{"formula": "zinc-blende GaAs", "sg": "F-43m", "case": "Si on Ga's site next to interstitial H, charge +1, spin 1/2, about C3v symmetry, nucleus: As with 4 Ga at 2.43 to 2.46 Å, 3.66 Å from the atom with the most spin, mean of 3 alike", "xc": "PBEsol on HSE06 geometries", "remark": "this charge is never the stable one; the isotropic part lacks core polarization; in a test radical the isotropic part was over 25% off the all-electron value", "⁷⁵As isotropic hyperfine coupling constant a_iso [MHz]": 41.3, "b(⁷⁵As) (anisotropic hf term, A∥ = a + 2b) [MHz]": 6.54}